Computed values

TaW₃S₈ (space group Cm), 2D form, 2 layers; PBE+D3(BJ); density of states within about 0.2 eV of the Fermi level: 0.310 states/eV per atom